Calculated properties

α-cristobalite SiO$_2$(101) with 4.9 Q³ silanols/nm², C atom (in C6H17HfN2Se; bonded to 3 H and N; one of 2 alike) of the adsorbed product of the step O-Hf(NEtMe)3* + H2Se → O-Hf(NEtMe)2(SeH)* + HNEtMe (earlier: Hf(NEtMe)4 binds at O-H and loses NEtMe as HNEtMe), adsorbate coverage of 0.61 per nm² by PBEsol ΔSCF on r²SCAN+rVV10 geometries (remark: not checked against measurements; the product may have lower forms) -> core-level C 1s binding-energy shift (relative to C bonded to 3 H and N in gaseous Hf(NEtMe)4) -0.13 eV
2×1-reconstructed Si(100) slab with both atoms of every dimer singly Cl-terminated, surface Si atom (bonded to Cl and 2 Si, and to C of the adsorbate; 1.9 Å below the adsorbate-free surface's top heavy atom) beside reacted HCOOH (inserted into a surface Si-Si bond), adsorbate coverage of 0.85 per nm² by PBEsol ΔSCF on r²SCAN+rVV10 geometries (remark: other products may be lower) -> core-level Si 2p3/2 binding energy (from the vacuum level of the adsorbate-free surface, calibrated to one measured line) 105.79 eV, core-level Si 2p3/2 binding-energy shift (relative to the substrate's own line) 0.78 eV
polar orthorhombic (Pca21) HfO2 with Pr on 6.25% of the cation sites and compensating vacancies on 1.56% of the O sites, stress-free, one quasi-random Hf30Pr2O63 cell, single domain, axis 1 the long one and 3 along the polarization as counted from fluorite by r²SCAN+rVV10 (remark: not checked against measurements) -> piezoelectric constant d33 -2.5 pm/V, piezoelectric constant d31 -2.6 pm/V, piezoelectric constant d32 -2.2 pm/V, piezoelectric constant d15 -3.1 pm/V, piezoelectric constant d24 6.5 pm/V, piezoelectric constant d33,f of a clamped film (along c) -4.03 pm/V
NO adsorbate on Ru/Si-terminated RuSi(110) in the CsCl structure by rev-vdW-DF2 -> zero-point energy change on adsorption 0.08 eV, net Bader charge on the adsorbate -0.27 e, work function change on adsorption (one adsorbate per 0.97 nm²) -0.08 eV, highest harmonic wavenumber of the adsorbate 1799 cm-1